DFT results

monoclinic CaV₂O₅ (space group P2₁/m), Cd_V defect, 1-in-8 replacement | DFT (r2SCAN) | M_tot per cell 1 Bohr magnetons | maximum spin magnetic moment on a single atom 0.756 Bohr magnetons
cubic Rb₂NaTiF₆ (space group Fm3̄m), Cl_F defect, 1-in-24 replacement | r2SCAN+D3(BJ) | spin polarization near the Fermi level 100 % | M_tot per cell 4 Bohr magnetons | maximum spin magnetic moment on a single atom 0.782 Bohr magnetons
monoclinic Sc₅MoN₆(010) surface (space group C2/m), 14.0 Å thick film | rev-vdW-DF2 (remark: doubtful: it includes the strain energy of another functional's geometry) | surface energy σ 2.77 J/m^2
TiS (space group P-6m2) | hybrid DFT (HSE06) | N(E) within ~0.4 eV of EF 0.131 states/eV per atom
RuRh2 (space group P-3m1), (11-20) surface, 4.0 Å film | hybrid DFT (HSE06) | N(E) within ~0.2 eV of EF 0.793 states/eV per atom
monoclinic Sn₅Ge₈C (space group Cm) | r2SCAN0 | computed gap between the highest occupied and lowest unoccupied levels 0.092 eV
rhombohedral sodium hexafluorobismuthate (space group R3̄), Ba_Na defect, 1-in-4 replacement | DFT (PBEsol) | ΔE_sub -3.81 eV
monoclinic Pd₅Ag₂ (space group C2/c) | hybrid DFT (HSE06) | N(E) within ~0.4 eV of EF 0.812 states/eV per atom
orthorhombic Au₂Ag₆Sb(010) surface (space group Immm), 17.4 Å thick film | r2SCAN+rVV10 | WF 4.14 eV
cubic ordered Mg₀.₇₅Cd₀.₂₅Se (space group P4̄3m), V_Cd× defect, 32-site supercell, all Δμ = 0 relative to the elemental phases | DFT (PBEsol) | formation energy E_f 4.03 eV
tetragonal BaVO₂H (space group P4/mmm), Va_Ba× defect, 30 atoms per supercell | hybrid DFT (HSE06) | N(E) within ~0.4 eV of EF 0.056 states/eV per atom | spin polarization near the Fermi level 100 % | M_tot per cell 10 Bohr magnetons | maximum spin magnetic moment on a single atom 1.503 Bohr magnetons
monoclinic ZrVO₄ (space group P2/c), Va_V× defect, 24 atoms per supercell | HISS | computed largest eigenvalue gap in the neighborhood of the Fermi level 1.438 eV | computed gap between the highest occupied and lowest unoccupied levels 0.436 eV | M_tot per cell 1 Bohr magnetons | maximum spin magnetic moment on a single atom 0.448 Bohr magnetons
hexagonal Au₅Cu(101̄0) surface (space group P6̄2m), 4.2 Å thick film | DFT (r2SCAN) (remark: doubtful) | WF 5.31 eV
zinc-blende InP (space group F-43m), (110) surface, 10.4 Å film | GW (G₀W₀@PBEsol) | computed VBM–CBM gap 1.79 eV [experiment: bulk InP (sphalerite, F-43m): band gap 1.35 eV (at Γ)]
monoclinic Sb₆S₄Se₂Te₃ (space group Cm), atomically thin sheet, 1 ML | rVV10 | average electron effective mass 0.12 m_0
trigonal TaSnS₃Se (space group P3m1), Cl_S defect (site 2 of 3), 1-in-12 replacement | rev-vdW-DF2 | N(E) within ~0.4 eV of EF 0.425 states/eV per atom
tetragonal Rb₅NaO₂Te (space group P4/mmm), V_O× defect, 36-site supercell, all Δμ = 0 relative to the elemental phases | DFT (r2SCAN) | formation energy E_f 2.98 eV
orthorhombic ordered ZrSe₀.₅S₀.₅ (space group Imma) | MACE-MPA-0 (machine-learned potential) | bulk modulus 57 GPa
SbGaS2Te (space group Cc) | DFT (r2SCAN) | directionally averaged hole effective mass (harmonic mean) 0.373 m_0
monoclinic SrGaF₅ (space group C2/c) | hybrid DFT (HSE06) | heat of formation -3.37 eV atom⁻¹
hexagonal dihafnium silicide (space group P6̄2m) | hybrid DFT (HSE06) (remark: doubtful: it includes the strain energy of another functional's geometry) | heat of formation -0.73 eV atom⁻¹ [experiment: Hf2Si (I4/mcm): formation enthalpy -190 kJ/mol, or -0.65 eV/atom (298 K)]
orthorhombic YAsS (space group Pnma) | DFT (PBEsol) | volume 20.1 Å3/atom
TiMoSi3C5 (space group P3m1), Bi substituting for Ti, 1 in 4 | DFT (PBEsol) | N(E) within ~0.4 eV of EF 0.327 states/eV per atom
antifluorite dimagnesium germanide, Br_Ge defect, 1-in-16 replacement | optB88-vdW (remark: doubtful: it includes the strain energy of another functional's geometry) | ΔE_sub 1.02 eV
Ba2SrFeO6 (space group I4/m), (100) surface, 8.8 Å film | HSEsol | magnetization M 0.40 μ_B/atom
tetragonal Ba₂AgGa₄Ge₃ (space group P4̄m2), Ga_Ge× defect (5-fold site), 30 atoms per supercell | DFT (r2SCAN) | mean radial displacement of the defect's first coordination shell (positive outward) -0.032 Å | displacement d_max of the most displaced host atom 0.041 Å
EuCu2Ga2 (space group P4/nmm) | HISS | N(E) within ~0.4 eV of EF 0.436 states/eV per atom | spin polarization near the Fermi level -3.27 % | maximum spin magnetic moment on a single atom 7.010 Bohr magnetons
TbB12 (space group Fm-3m), (001) surface, 7.4 Å film | DFT (r2SCAN) | magnetization M 0.56 μ_B/atom
YbIr2 (space group Fd-3m), neutral Ir vacancy, 24-atom cell | hybrid DFT (HSE06) | N(E) within ~0.4 eV of EF 0.478 states/eV per atom
monoclinic In₂Ga₃P₄As(010) surface (space group Cm), 6.0 Å thick film | HISS+SOC | ionization potential 5.89 eV
U3Si (space group I4/mcm) | DFT (r2SCAN) | lattice parameter along the a axis 5.956 Å | unit-cell edge length c 8.535 Å [experiment: a = 6.029, c = 8.696 Å (tI16)]
alpha-ditantalum carbide (space group P3̄m1) | DFT (r2SCAN) | N(E) within ~0.4 eV of EF 0.228 states/eV per atom